a-HfO₂ (6.7 OH/nm²), MoO2Cl2 adsorbed on a full inhibitor layer of 3-hexyne (bound by hexyne + H* → C6H11*; 2.5 per nm²), less one molecule per cell,, lateral cell area: 1.19 nm² by optB88-vdW//r2SCAN+rVV10 (remark: not checked against measurements; includes a rearrangement of the surface; one patch of a glass that a learned potential made) -> molecular adsorption energy (negative if bound) -1.05 eV